r2SCAN gives ZnPuF5 [C2/c] a density of states effective mass for electrons of 37 m_0, an effective density of states in the conduction band at 300 K of 5.6e+21 cm^-3, an energy offset of the next same-spin conduction band of 0.32 eV, a density-of-states mass md* for holes of 48 m_0, a VB effective density of states at 300 K of 8.3e+21 cm^-3 and a spacing between the uppermost valence band and the next one of like spin of 0.08 eV.